DFT results

[mBEEF] ordered Ta0.6Nb0.4 in I4/mmm, #139: mean atomic volume = 17.4 Å³ per atom